Simulation summary

gas-phase EI fragmentation pathway MnI(CO)5 + e⁻ → [MnI(CO)4]⁺ + CO + 2e⁻ | B2GP-PLYP-D3(BJ)//ωB97X-D3(BJ) (remark: not checked against measurements; a ground state's spin is unsure) | thermodynamic threshold energy at 0 K: 10.22 eV
gas-phase dissociative ionization e⁻ + Ga(acac) → Ga + acac⁺ (rearranged) + 2 e⁻, acac: acetylacetonato | B2GP-PLYP-D3(BJ)//ωB97X-D3(BJ) (remark: not checked against measurements) | thermodynamic threshold energy at 0 K: 12.80 eV
gas-phase dissociative ionization e⁻ + c-C3F6O → C3F5O⁺ (SMILES FC(F)(F)[C]1OC1(F)F) (rearranged) + F + 2 e⁻, parent molecule: hexafluoropropylene oxide | B2GP-PLYP-D3(BJ)//ωB97X-D3(BJ) (remark: this method's mean absolute error is over its lab check's limit) | thermodynamic threshold energy at 0 K: 13.29 eV
the gas-phase dissociative ionization e⁻ + RhOF2 → RhF2 + O⁺ + 2 e⁻ | ωB97M-V//ωB97X-D3(BJ) (remark: not checked against measurements) | thermodynamic threshold energy at 0 K: 16.57 eV
gas-phase dissociative electron attachment e⁻ + Ga(vinyl)3 → Ga(vinyl)2 + C2H3⁻ | ωB97M-V//ωB97X-D3(BJ) (remark: not checked against measurements) | thermodynamic threshold energy at 0 K: 2.95 eV
gas-phase dissociative ionization e⁻ + MnCp(NH2) → Mn(NH2) + Cp⁺ + 2 e⁻ | ωB97M-V//ωB97X-D3(BJ) (remark: not checked against measurements; a ground state's spin is unsure) | thermodynamic threshold energy at 0 K: 11.80 eV
dissociative ionization of gas-phase MnOCl2 by electron impact to give MnCl2⁺ + O + 2e⁻ | ωB97M-V//ωB97X-D3(BJ) (remark: not checked against measurements; unsure, as CCSD(T) disagrees) | thermodynamic threshold energy at 0 K: 12.90 eV
dissociative ionization of gas-phase SrF2 by electron impact to give SrF⁺ + F + 2e⁻ | B2GP-PLYP-D3(BJ)//ωB97X-D3(BJ) (remark: not checked against measurements) | thermodynamic threshold energy at 0 K: 11.25 eV
gas-phase dissociative electron attachment e⁻ + Cu(acac)(NH3) → Cu(acac)⁻ + NH3, acac: acetylacetonato | B2GP-PLYP-D3(BJ)//ωB97X-D3(BJ) (remark: not checked against measurements) | thermodynamic threshold energy at 0 K: 0.96 eV
ion-pair production in the gas phase (e + ReO2(OH) → ReO(OH)⁺ + O⁻ + e) | CCSD(T)//ωB97X-D3(BJ) (remark: not checked against measurements; some of this molecule's thresholds have a large triples correction) | thermodynamic threshold energy at 0 K: 13.99 eV
dissociative electron capture by TeI yielding Te⁻ + I in the gas phase | ωB97M-V//ωB97X-D3(BJ) (remark: not checked against measurements) | thermodynamic threshold energy at 0 K: -0.21 eV
the gas-phase ion-pair formation e⁻ + [AlI3]2 → AlI3⁺ + AlI3⁻ + e⁻ | ωB97M-V//ωB97X-D3(BJ) (remark: not checked against measurements) | thermodynamic threshold energy at 0 K: 8.81 eV
gas-phase reaction e + VBr3 → VBr2 + Br⁺ + 2e | PBE0-D3(BJ)//ωB97X-D3(BJ) (remark: not checked against measurements) | thermodynamic threshold energy at 0 K: 14.61 eV
gas-phase EI fragmentation pathway Mg(OAc)2 + e⁻ → [Mg(OAc)]⁺ + OAc + 2e⁻ | ωB97M-V//ωB97X-D3(BJ) (remark: not checked against measurements) | thermodynamic threshold energy at 0 K: 12.30 eV
electron ionization of gaseous Ni(CO)3(PH3) with neutral loss of Ni(CO)3 to leave PH3⁺ and 2 free electrons | ωB97M-V//ωB97X-D3(BJ) (remark: not checked against measurements) | thermodynamic threshold energy at 0 K: 10.70 eV
gas-phase DEA channel In(OH)2 + e⁻ → In(OH) + OH⁻ | CCSD(T)//ωB97X-D3(BJ) (remark: not checked against measurements) | thermodynamic threshold energy at 0 K: -0.08 eV
the gas-phase dissociative electron attachment e⁻ + MoCp(OH) → MoCp⁻ + OH | CCSD(T)//ωB97X-D3(BJ) (remark: not checked against measurements; some of this molecule's thresholds have a large triples correction) | thermodynamic threshold energy at 0 K: 4.36 eV
gas-phase dissociative electron attachment e⁻ + PdCp → Pd⁻ + Cp | PBE0-D3(BJ)//ωB97X-D3(BJ) (remark: not checked against measurements; a structure keeps a stray imaginary mode) | thermodynamic threshold energy at 0 K: 1.29 eV
ion-pair production in the gas phase (e + TiF3 → TiF2⁺ + F⁻ + e) | r2SCAN-D4//ωB97X-D3(BJ) (remark: not checked against measurements) | thermodynamic threshold energy at 0 K: 11.04 eV
ion-pair production in the gas phase (e + TiClBr2 → TiClBr⁺ + Br⁻ + e) | PBE0-D3(BJ)//ωB97X-D3(BJ) (remark: not checked against measurements) | thermodynamic threshold energy at 0 K: 8.54 eV
gas-phase ion-pair formation e⁻ + In(NEtMe)3 → In(NEtMe)2⁻ + NEtMe⁺ (rearranged) + e⁻ | ωB97M-V//ωB97X-D3(BJ) (remark: not checked against measurements) | thermodynamic threshold energy at 0 K: 5.57 eV
gas-phase dissociative ionization e⁻ + CrO2H(OiPr) → Cr(O)H(OiPr)⁺ + O + 2 e⁻ | r2SCAN-D4//ωB97X-D3(BJ) (remark: not checked against measurements; the double hybrid and the other functionals disagree) | thermodynamic threshold energy at 0 K: 13.87 eV
gas-phase dissociative ionization e⁻ + Ru(C2Me2)(CO)4 → Ru(C2Me2)(CO)3 + CO⁺ + 2 e⁻, C2Me2: 2-butyne | ωB97M-V//ωB97X-D3(BJ) (remark: not checked against measurements) | thermodynamic threshold energy at 0 K: 15.08 eV
gas-phase ion-pair formation e⁻ + C2HF3 → CF2=CH⁺ + F⁻ + e⁻, parent molecule: trifluoroethylene | ωB97M-V//ωB97X-D3(BJ) (remark: not checked against measurements; a ground state's spin is unsure) | thermodynamic threshold energy at 0 K: 11.96 eV